Calculated properties

With LDA, we obtain for Nb₃S₄ in P6₃/m, #176 a DOS within ~0.4 eV of E_F of 0.451 states/eV per atom.
With r2SCAN, we obtain for ScNi2Al2 in P4/nmm a DOS within ~0.4 eV of E_F of 0.627 states/eV per atom.
Calculations on a neutral Fe vacancy (site 2 of 2) in Fe6AlGe in P-6m2 (24-atom cell) with LDA yield a DOS within ~0.4 eV of E_F of 0.919 states/eV per atom, a spin polarization ratio near the Fermi energy of -33.97 %, a net spin magnetisation per cell of 36.61 μ_B and a maximum site-projected spin moment of 2.268 μ_B.
Calculations on palladium ditelluride (PdTe₂) in P-3m1, #164 with r2SCAN yield a DOS within ~0.4 eV of E_F of 0.471 states/eV per atom.
With r2SCAN, we obtain for TiPd₄Au₃ in I4/mmm, #139 a DOS within ~0.4 eV of E_F of 0.490 states/eV per atom.
Calculations on Ca_La in La₂Cu₂O₅ in Pbam, #55 (substituted fraction x = 1/8) with PBEsol yield a DOS within ~0.4 eV of E_F of 0.239 states/eV per atom.
With rMS-RPBEl, we obtain for iron dinitride (FeN₂) in Pnnm, #58 a DOS within ~0.4 eV of E_F of 0.660 states/eV per atom.
Calculations on C_O in iridium oxide (IrO₂) in Pa-3, #205 (substituted fraction x = 1/16) with PBEsol yield a DOS within ~0.4 eV of E_F of 0.567 states/eV per atom.
With LDA, we obtain for N_S (4-fold site) in Fe₂AgS₃ in Cmce, #64 (substituted fraction x = 1/12) a DOS within ~0.4 eV of E_F of 0.753 states/eV per atom.
With optB88-vdW, we obtain for Ta₃Pd in Pm-3n, #223 a DOS within ~0.4 eV of E_F of 1.017 states/eV per atom.
Calculations on Si_Ga in Ta₄GaC₃ in P6₃/mmc, #194 (doped with 25% silicon) with PBEsol yield a DOS within ~0.4 eV of E_F of 0.319 states/eV per atom.
With HSE06, we obtain for Ru_Al (site 2 of 2) in D022 vanadium trialuminide (substituted fraction x = 1/27) a DOS within ~0.4 eV of E_F of 0.361 states/eV per atom.
Calculations on Ca4Ti4O11 in Pm with r2SCAN yield a DOS within ~0.4 eV of E_F of 0.281 states/eV per atom, a spin polarization ratio near the Fermi energy of -2.40 % and a maximum site-projected spin moment of 0.135 μ_B.
Calculations on La substituting for Sr in Sr2Cu3InSn4 in C222 (1 in 6) with r2SCAN yield a DOS within ~0.4 eV of E_F of 0.290 states/eV per atom.
Calculations on Sr2Ni4Ga3Sn in C222 with WC yield a DOS within ~0.4 eV of E_F of 0.592 states/eV per atom.
Calculations on Zr_Ti⁰ (site 2 of 2) in Ti₂Zr₂MoC₅ in R3m, #160 (40-atom host supercell) with PBEsol yield a DOS within ~0.4 eV of E_F of 0.257 states/eV per atom.